near-interfacial O_i defect in an a-HfO2/a-SiO2 stack, 6.0 Å from interface 1 in a-HfO2, bonded to 2 O for q = +2 and to 3 Hf for q = -2 by r2SCAN meta-GGA (remark: one site in one model; shallow levels aren't counted; includes a wider rearrangement of the stack; the defect moves or rebonds away from this site; its depth differs with its charge) → equilibrium charge state for E_F = E_VBM of a-HfO2 2 e, stable charge q with the Fermi energy at the amorphous HfO2 conduction-band edge -2 e